Calculated properties

Within GFN1-xTB (tight binding), HfTi3O8 [C222] (+1.2% uniaxial strain along [010]) is found to have a strain energy per atom of 0.296 meV/atom and a uniaxial stress σ (positive in tension) of 0.748 GPa. tetragonal calcium titanate (+2% biaxial strain in the (001) plane) was studied in RPBE, where its strain energy per atom equals 7.808 meV/atom and its ⟨σ$_{∥}$⟩ (tension positive) equals 5.178 GPa. Within PET-OMat-S (machine-learned potential), Re$_{2}$YSiC [Cmcm] (-1% biaxial strain in the (001) plane) is found to have a strain energy per atom of 3.310 meV/atom and a ⟨σ$_{∥}$⟩ (tension positive) of -3.516 GPa. Within MACE-MPA-0 (machine-learned potential), ordered In$_{0.8}$Ga$_{0.2}$P$_{0.4}$As$_{0.6}$ [R3m] (+1% biaxial strain in the (11-20) plane) is found to have a strain energy per atom of 1.782 meV/atom and a ⟨σ$_{∥}$⟩ (tension positive) of 1.035 GPa. Within rev-vdW-DF2, AsI$_{3}$ (arsenic triiodide) [R$\bar{3}$] (+2% uniaxial strain along [1-100], other dimensions held) is found to have a strain energy per atom of 1.425 meV/atom and a uniaxial stress σ (positive in tension) of 0.654 GPa. zinc-blende InAs [F-43m] (-1% biaxial strain in the (001) plane) was studied in r²SCAN+D4, where its strain energy per atom equals 1.498 meV/atom and its ⟨σ$_{∥}$⟩ (tension positive) equals -0.825 GPa. HfSiC$_{2}$ [P3m1] (+1.5% shear strain between [1-100] and [0001]) was studied in PET-OMat-S (machine-learned potential), where its strain energy per atom equals 0.229 meV/atom and its shearing stress equals 0.315 GPa. Within PET-OMAD-S+D3(BJ) (machine-learned potential), an ultrathin sheet of ordered MoS$_{0.5}$Se$_{1.5}$ (-0.75% biaxial strain in its plane) is found to have a strain energy per atom of 1.562 meV/atom and a mean normal membrane stress (tension positive) of -1.140 N/m. β-lead(II) oxide [Pbcm] (+4.5% shear strain between [001] and [100]) was studied in PBE+D3(BJ), where its strain energy per atom equals 0.957 meV/atom and its shearing stress equals 0.354 GPa. ilmenite-type magnesium titanate (-1% biaxial strain in the (0001) plane) was studied in PET-OMAD-S (machine-learned potential), where its strain energy per atom equals 2.563 meV/atom and its ⟨σ$_{∥}$⟩ (tension positive) equals -4.041 GPa. ScLaB$_{2}$O$_{6}$ [R$\bar{3}$] (+1.5% uniaxial strain along [11-20]) was studied in r2SCAN, where its strain energy per atom equals 1.275 meV/atom and its uniaxial stress σ (positive in tension) equals 2.471 GPa. Within PET-OMAD-S (machine-learned potential), high-temperature tetragonal niobium oxyphosphate (+2.25% shear strain between [001] and [100]) is found to have a strain energy per atom of 0.752 meV/atom and a shearing stress of 0.853 GPa. Within PET-OMat-S+D3(BJ) (machine-learned potential), ordered Hf$_{0.5}$Ti$_{0.5}$S$_{2}$ [P$\bar{3}$m1] (-2% biaxial strain in the (0001) plane) is found to have a strain energy per atom of 7.849 meV/atom and a ⟨σ$_{∥}$⟩ (tension positive) of -3.200 GPa. Within PBE, GaAlNP [Pm] (+1.5% shear strain between [001] and [100]) is found to have a strain energy per atom of 0.565 meV/atom and a shearing stress of 0.766 GPa. Within PBE, Ni$_{4}$PtCoFe$_{4}$ [Pm] (+4.5% biaxial strain in the (001) plane, other dimensions held) (remark: doubtful) is found to have a strain energy per atom of 58.68 meV/atom. Within PET-OMAD-S (machine-learned potential), AlGaInP$_{3}$ [P3m1] (+4.5% shear strain between [0001] and [11-20]) is found to have a strain energy per atom of 4.359 meV/atom and a shearing stress of 1.426 GPa. Within PBE, Al$_{2}$LuLaO$_{6}$ [I$\bar{4}$2m] (+2% uniaxial strain along [110], other dimensions held) is found to have a strain energy per atom of 3.731 meV/atom and a uniaxial stress σ (positive in tension) of 5.428 GPa. ordered Si$_{0.5}$Ge$_{0.5}$ [Pnma] (+3% uniaxial strain along [010], other dimensions held) was studied in Tersoff (force field), where its strain energy per atom equals 9.508 meV/atom and its uniaxial stress σ (positive in tension) equals 4.735 GPa. ordered In$_{0.5}$Ga$_{0.5}$S$_{0.5}$Se$_{0.5}$ [P$\bar{6}$m2] (-3% uniaxial strain along [1-100], other dimensions held) was studied in PBE+D3(BJ), where its strain energy per atom equals 6.241 meV/atom and its uniaxial stress σ (positive in tension) equals -2.588 GPa. SnPbO$_{2}$ [P4mm] (+1% uniaxial strain along [110]) was studied in LDA, where its strain energy per atom equals 0.787 meV/atom and its uniaxial stress σ (positive in tension) equals 1.408 GPa. Ge9Si7 [P3m1] (+0.5% biaxial strain in the (10-10) plane) was studied in MACE-MPA-0 (machine-learned potential), where its strain energy per atom equals 0.556 meV/atom and its ⟨σ$_{∥}$⟩ (tension positive) equals 0.808 GPa. Within PET-MAD-S 1.6 (machine-learned potential), Sc$_{3}$LuLa$_{4}$O$_{12}$ [P$\bar{1}$] (+2% uniaxial strain along [001], other dimensions held) is found to have a strain energy per atom of 3.635 meV/atom and a uniaxial stress σ (positive in tension) of 4.213 GPa. ordered Ba$_{0.5}$Sr$_{0.5}$TiO$_{3}$ [Fm$\bar{3}$m] (+1.5% biaxial strain in the (001) plane) was studied in PBE, where its strain energy per atom equals 5.241 meV/atom and its ⟨σ$_{∥}$⟩ (tension positive) equals 4.579 GPa. L1₀-ordered AgAu (+3% uniaxial strain along [100], other dimensions held) was studied in MACE-MPA-0 (machine-learned potential), where its strain energy per atom equals 6.333 meV/atom and its uniaxial stress σ (positive in tension) equals 3.513 GPa.